compound, case, method, remark, result
freestanding (001)-oriented tetragonal ZrO2 (P42/nmc) thin film with a thickness of 7 cation layers, "indexed with a = 3.6 Å, b = 3.6 Å, c = 5.2 Å, no adsorbates", HSE06 on r²SCAN+rVV10 geometries, this method missed its lab check; the k-mesh can miss a band edge, depth of the bulk valence band maximum below the average of the two surface vacuum levels 8.88 eV
unsupported (110) thin film of polar orthorhombic HfO2 (space group Pmn21) with a thickness of 3 metal-atom layers, "indexed with a = 3.4 Å, b = 5.1 Å, c = 3.8 Å, no adsorbates", HSE06 on r²SCAN+rVV10 geometries, not checked against measurements; the k-mesh can miss a band edge, two-surface average ionization energy (IE) 7.48 eV; electron affinity referenced to the mean vacuum level of the two surfaces 2.29 eV; computed VBM–CBM gap (counting any surface states) 5.18 eV